Simulation summary

Crystal	Symmetry	Method	DOS(EF) [per eV per atom]
Ga3PdY3Si2	#189	r2SCAN meta-GGA	0.37
Al5Au3Sc2	#36	r2SCAN meta-GGA	0.28
SnGa3Ba2	#25	r2SCAN meta-GGA	0.41
ZrCuGaGe	P4/nmm	r2SCAN meta-GGA	0.49
La2RhGa7	P-4m2	r2SCAN meta-GGA	0.35
Pt3Ni8W	#6	r2SCAN meta-GGA	0.89
Zn5Pd6Si	#71	r2SCAN meta-GGA	0.35
Zn2YbSrO2S2	#156	r2SCAN meta-GGA	0.23